First-principles data

intermetallic CrFeCo$_{2}$ in I-4m2, (100) surface, 3.5 Å thick by HSE06 hybrid DFT → net magnetic moment 2.76 μB/atom